LAK run on Sn2SiC (space group Cm) finished: calculated band gap = 0.00 eV
PBE run on AgSbSeTe (space group P3m1) (remark: without LO-TO splitting) finished: highest zone-center phonon frequency = 146 cm-1